DFT results

LAK on r2SCAN geometries predicts that an H atom (neighbours In at 1.79 Å (which has 4 O); nearest O at 2.79 and 2.79 Å) at interstitial H (charge -1; as H on metal; nearest metals In at 1.8 Å, In at 2.8 Å, Ga at 3.0 Å, Zn at 3.2 Å and In at 3.3 Å) in a-InGaZnO4 at a low density of 5.24 g/cm³ (remark: such values missed their lab check, which had only other elements; a learned potential made the glass; usually not the lowest form at this charge; includes a lasting rearrangement of the glass) has a C_Q(²H) of 0.048 MHz and a ηQ of 0.15.